compound  symmetry  case  functional  remark  result
tetragonal (P42/nmc) Hf0.5Zr0.5O2 with Si on 9.38% of the cation sites  -  stress-free, one quasi-random Zr15Hf14Si3O64 cell  DFT-HSE06  not checked against measurements; the tetragonal cell is distorted, and is tetragonal only on average; the cell is held, and may deform if free  orientationally averaged ε∞ 4.43
a-SiO2 with F coverage of 4.1 nm⁻²  -  Mo atom (in Cl3MoO; bonded to O and 3 Cl, and to O of the surface) of reacted MoOCl4 (split into Cl3MoO (on O) and Cl (on Si)), coverage = 0.69/nm2  HSE06 ΔSCF on r2SCAN+rVV10 geometries  its lab check passed, but had no case like this; one small patch, and a learned potential made the glass; the surface is metastable, as it has a lower form; its calibration, in a metal, may not carry over; other products may be lower; less sure, as electrons probably drifted into a level that the hole pulls down; functionals disagree widely; less sure for a transition metal in a compound  Mo 3d5/2 XPS peak position on a binding-energy scale zeroed at the adsorbate-free surface's vacuum level and calibrated with one measured line 240.39 eV
gas-phase dissociation Ir(allyl)(CO)2⁻ → Ir(CO)2 + allyl⁻  -  -  ωB97M-V//ωB97X-D3(BJ)  not checked against measurements  energy of dissociation at 0 K 3.42 eV
a-HfO2 with an OH site density of 6.7 sites/nm²  -  reaction C3H7O* → C3H6 + O* + H* at a full inhibitor layer of isopropanol (bound by iPrOH + OH* → C3H7O* + H2O; 5.0 per nm²), supercell area of 1.19 nm²  ωB97M-V//r2SCAN+rVV10  r2SCAN+rVV10 missed its lab check on layers' densities and losses; one patch of a glass that a learned potential made  reaction energy before product desorption 0.86 eV; ΔE_rxn (separated products) 1.30 eV; ΔE_des (gaseous product) 0.44 eV
the gas-phase dissociative electron attachment e⁻ + Ir(C5Me5)(C2H4)2 → Ir(C5Me5)(C2H4)⁻ + C2H4  -  -  PBE0-D3(BJ)//ωB97X-D3(BJ)  not checked against measurements  0 K thermochemical threshold energy 1.56 eV
Ni substituting for Al at the (101)[010] symmetric tilt grain boundary in θ-CuAl2  -  with 1.08 solute atoms per square nanometre  DFT-r2SCAN  a lower structure of the clean boundary exists  d_min(Ni-Al) 2.37 angstrom; d_min(Ni-Cu) 2.51 angstrom; expansion normal to the boundary relative to the clean boundary -0.05 angstrom
aqueous cleavage of the Si-Si bond of Si(SiH3)(NH2)(OH)-SiH3 (a cluster model of silicon with nitrogen) by water  -  3 additional explicit water molecules, pure water, associative mechanism  ωB97M-V/SMD//B3LYP-D4  this method missed its lab check; the change with temperature is unreliable  ΔG‡ at 80 °C (maximum rise in G from the reactants or any prior minimum) 82.7 kJ/mol; log₁₀(k_TST/s⁻¹) per bond (pure H₂O, 80 °C) 0.6; ΔG‡ at 160 °C (maximum rise in G from the reactants or any prior minimum) 97.4 kJ/mol; log₁₀(k_TST/s⁻¹) per bond (pure H₂O, 160 °C) 1.2
amorphous In-Ga-Zn oxide (In:Ga:Zn = 2:1:1)  -  In atom (neighbours O at 2.14, 2.14, 2.24, 2.27, 2.32 and 2.56 Å; nearest metal Ga at 3.10 Å; 1.98 Å from the defect) at an O vacancy (charge +2; the missing O was bonded to 1 In and 2 Ga; nearest metals In at 2.0 Å, Ga at 2.6 Å, Ga at 2.7 Å, Zn at 3.1 Å and Zn at 3.3 Å)  DFT-r2SCAN  not checked against measurements; a learned potential made the glass; without the cell's charged background, about 0.2 eV higher per unit of positive charge; with the core hole its sign may differ  initial-state In 1s core-level binding energy shift relative to the In average in the defect-free film 0.91 eV; In 1s binding energy shift without final-state effects, relative to the same atom in the absence of the defect 0.62 eV
aq. reaction producing GeH4 + Ge(OH)2(NH2)(GeH3) from NH3 + Ge(OH)2(GeH3)2  -  pure water as a continuum only, non-dissociated solutes at 1 mol/L  r2SCAN-D4/SMD//B3LYP-D4  checked against only a few measurements  Gibbs free energy change for the reaction at 25 °C 7.5 kJ/mol
amorphous Si3N4 surface with 4.3 NH2 nm⁻² and 4.3 NH nm⁻²  -  reaction Mo(NtBu)2(NMe2)2 → MoC12H30N4* (in which the surface's N-Si bond parts; Mo(NtBu)2(NMe2)2 = bis(tert-butylimido)bis(dimethylamido)molybdenum), 2.33 nm² slab cell, gas phase at 10 Pa  transition-state theory on HSE06-D3(BJ)//r2SCAN+rVV10  r2SCAN+rVV10 missed its lab check on sticking probabilities; its edge-sharing tetrahedra may be unusually reactive; one patch of a glass that a learned potential made; other bonds change too; the slab has a lower form; with estimated vibrations  common logarithm of the net per-site reaction rate in s⁻¹ at 150 °C, competition from other reactions ignored -7.3; common logarithm of the net per-site reaction rate in s⁻¹ at 250 °C, competition from other reactions ignored -6.9; common logarithm of the net per-site reaction rate in s⁻¹ at 350 °C, competition from other reactions ignored -6.6; common logarithm of the net per-site reaction rate in s⁻¹ at 450 °C, competition from other reactions ignored -6.4
ordered Sc0.125Al0.875N  Cm  La incorporated on the Sc sublattice, atomically ordered alloy  DD-RSH-CAM  -  free-to-bound emission linewidth at room temperature (electron capture in charge state +1) 0.61 eV
a-InGaZnO (In:Ga:Zn = 1:1:4)  -  Zn atom (bonded to 4 O; 2.62 Å from the defect) at interstitial H (charge -1; as H on metal; nearest metals Zn at 1.7 Å, In at 1.8 Å, Zn at 2.6 Å, Ga at 3.2 Å and Zn at 3.2 Å)  HSE06 on r2SCAN geometries  such values missed their lab check; a learned potential made the glass; usually not the lowest form at this charge  nuclear quadrupole coupling constant C_Q of ⁶⁷Zn 20.9 MHz
4H-SiC  P63mc  interstitial C next to interstitial N, 4H polytype, charge 0, spin 1/2, about C1 symmetry, nucleus: C with 4 Si at 1.82 to 1.91 Å, 2.83 Å from the atom with the most spin  PBEsol on HSE06 geometries  this charge is never the stable one  carbon-13 contact hyperfine coupling 36.3 MHz; axial component b of the carbon-13 hyperfine tensor (A∥ = a + 2b) 3.79 MHz; local spin population from Voronoi analysis 0.039 electrons
ring-C6 adsorbed on Ir(111)  -  ring-C6: a ring of bare carbon atoms  optB88-vdW//rev-vdW-DF2  the same calculation in rev-vdW-DF2 missed its lab check  ΔEf [CH4(g)/H2(g) reference] 10.43 eV
aqueous conversion of [Cu(HPO4)(H2O)4] (square pyramidal, doublet, ligand bound by 1 phosphoryl O, protonated at phosphoryl O) to [Cu(HPO4)(H2O)4] (octahedral, doublet, ligand bound by 2 phosphoryl O, protonated at phosphoryl O)  -  ligand, in any protonation state: phosphate  LC-ωPBE-D3(BJ)/SMD//B3LYP-D4 with no outer waters  not checked against measurements  change in standard Gibbs free energy at 25 °C 4.3 kJ/mol
low-density non-crystalline InGaZnO4 (mass density 5.24 g/cm³)  -  O atom (bonded to 1 In, 1 Ga and 2 Zn; 2.77 Å from the defect) at an O vacancy holding two H (charge 0; as two H on metals; the missing O was bonded to 2 In and 1 Ga; nearest metals Ga at 1.8 Å, In at 2.3 Å, In at 2.4 Å, Ga at 3.2 Å and Ga at 3.4 Å)  DFT-r2SCAN  not checked against measurements; a learned potential made the glass; with the core hole its sign may differ  initial-state O 1s core-level binding energy shift relative to the O average in the defect-free film -0.51 eV; O 1s binding energy shift without final-state effects, relative to the same atom in the absence of the defect -0.36 eV
wurtzite gallium mononitride  -  As incorporated on the N sublattice  r2SCAN with HSE06 band edges  such peaks were too low in GaN  emission peak energy for radiative electron capture in charge state +1 2.02 eV
a-InGaZnO (In:Ga:Zn = 1:4:1)  -  In atom (neighbours O at 2.09, 2.14, 2.24, 2.25, 2.37 and 2.39 Å; nearest metal Ga at 3.14 Å; 4.68 Å from the defect) at an O vacancy (charge +1; the missing O was bonded to 1 In, 2 Ga and 1 Zn; nearest metals Ga at 1.8 Å, In at 2.3 Å, Zn at 2.7 Å, Ga at 2.8 Å and Zn at 3.2 Å)  HSE06 on r2SCAN geometries  a learned potential made the glass; this form is never the stable one in HSE06  local s spin magnetization inside the PAW sphere 0.003 electrons; p-orbital spin population in the atom's PAW sphere 0.000 electrons; d component of the site-projected spin magnetisation (PAW sphere) 0.000 electrons
the gas-phase ion-pair formation e⁻ + GeBrI2 → GeI2⁺ + Br⁻ + e⁻  -  -  r2SCAN-D4//ωB97X-D3(BJ)  not checked against measurements  0 K thermochemical threshold energy 7.35 eV
an isolated pair of neutral Na and Pt atoms  -  lowest electronic state found, relative to the separate atoms  scalar-relativistic CCSD(T)  not checked against measurements; lacks spin-orbit coupling, which matters here  V(r = 1.5 Å) 9.422 eV; V(r = 1.6 Å) 5.577 eV; V(r = 1.8 Å) 1.443 eV; V(r = 2 Å) -0.672 eV; V(r = 2.2 Å) -1.857 eV
cadmoselite (cadmium(II) selenide)  -  interstitial Mg atom  HSE06 + a hydrogenic model with r2SCAN's band mass  a lower state may be missing; spin-orbit coupling matters here, and is left out; this method missed its lab check  charge-state transition level (2+/+) referenced to the VBM 1.52 eV; charge-state transition level (2+/+) under the CBM 0.07 eV; charge-state transition level (+/0) referenced to the VBM 1.57 eV; donor ionization energy (+/0) 0.02 eV
appearance of H⁺ from gaseous InH(OH2) under electron impact (co-products: In(OH2) + 2 e⁻)  -  -  B2GP-PLYP-D3(BJ)//ωB97X-D3(BJ)  not checked against measurements  0 K thermochemical threshold energy 16.08 eV
Ru(0001) (clean surface)  -  reaction [C6H15O3Si]* + Ru(chd)(CO)3 → [C6H15O3Si]Ru(chd)(CO)2* + CO (Ru(chd)(CO)3 = tricarbonyl(1,3-cyclohexadiene)ruthenium) at a full inhibitor layer of trimethoxy(propyl)silane (bound by Si(nPr)(OMe)3 → SiC6H15O3* + ½ H2; 1.9 per nm²), 1.57 nm² slab cell, gas phase at 10 Pa  transition-state theory on rev-vdW-DF2//r2SCAN+rVV10  not checked against measurements; with estimated vibrations  common logarithm of the net per-site reaction rate in s⁻¹ at 150 °C, competition from other reactions ignored -20.8; common logarithm of the net per-site reaction rate in s⁻¹ at 250 °C, competition from other reactions ignored -17.6; common logarithm of the net per-site reaction rate in s⁻¹ at 350 °C, competition from other reactions ignored -15.3
fragmentation of a free SiH molecule into the Si⁻ anion and atomic hydrogen upon electron capture  -  -  ωB97M-V//ωB97X-D3(BJ)  not checked against measurements  0 K thermochemical threshold energy 1.82 eV